Computed values

| Crystal | Symmetry | Functional | Debye temperature from elastic constants [K] |
|---|---|---|---|
| ordered Sc0.75Ga0.25N | Pmmm, No. 47 | DFT (r2SCAN) | 804.9 |
| ordered AlP0.75As0.25 | Amm2, No. 38 | MACE-MPA-0+D3(BJ) (machine-learned potential) | 469.5 |
| ordered In0.75Sc0.25N | Pm, No. 6 | DFT (PBEsol) | 384.3 |
| ordered Cd0.2Zn0.8S | I-4m2, No. 119 | DFT (PBE) | 289.2 |